Calculated properties

K₅AgO₂Te (P4/mmm, No. 123) by r2SCAN meta-GGA -> hole mass (harmonic mean over directions) 2.001 m_e, shear modulus (Hill average) 11.58 GPa, Young's modulus (Hill average) 30.03 GPa, elastic constant C11 44.86 GPa, elastic constant C12 9.07 GPa
Ge₂Si₂C (Imm2, No. 44) by DFT (PBEsol) -> volume 16.8 Å³ per atom
BaSr₂Ti₃O₉ (P3̄m1, No. 164), biaxial ε_∥ = +0.8%, (0001) plane by SevenNet-l3i5 (machine-learned potential) -> volume 12.7 Å³ per atom
BaPtSi (P2₁3, No. 198) by r2SCAN meta-GGA -> formation energy -1.08 eV per atom
Hf₄RuAg₃ (P4/mmm, No. 123) by r2SCAN-L -> density of states within about 0.2 eV of the Fermi level 0.921 states/eV per atom
MnCo₂Ge (Fm3̄m, No. 225), biaxial ε_∥ = +3%, (001) plane by PET-OMat-S (machine-learned potential) -> energy relative to the unstrained cell 15.54 meV/atom, mean in-plane stress, positive in tension 7.106 GPa
CrNi₂Al₃ (P4/mmm, No. 123), biaxial ε_∥ = +1%, (001) plane by PBEsol+DMFT (remark: not the ground state) -> theoretical band gap 0.00 eV
CdHg₂Zn₂Te₅ (R3m, No. 160) by MACE-MPA-0+D3(BJ) (machine-learned potential) -> elastic constant C44 11.93 GPa, Poisson's ratio (Hill average) 0.353, longitudinal speed of sound in a polycrystal 3.096 km/s, transverse speed of sound in a polycrystal 1.475 km/s, elastic Debye temperature 154.8 K
Mg₄SnSe₅ (R3̄m, No. 166), applied [0001]–[112̄0] shear of +1.12% by HSE06 hybrid DFT -> theoretical smallest direct gap 1.995 eV, hole mass (harmonic mean over directions) 0.610 m_e
IrCu2Al4 (Cmmm), at 4.5 GPa by v2-sregTM -> density of states within about 0.2 eV of the Fermi level 0.241 states/eV per atom
PtCo5Al6 (Cmmm) by r2SCAN meta-GGA -> magnetic moment 0.20 μB per atom
B₃P₂As (Pmm2, No. 25), P = 8 GPa by DFT (PBEsol) (remark: without LO-TO splitting) -> highest zone-center phonon 836 cm⁻¹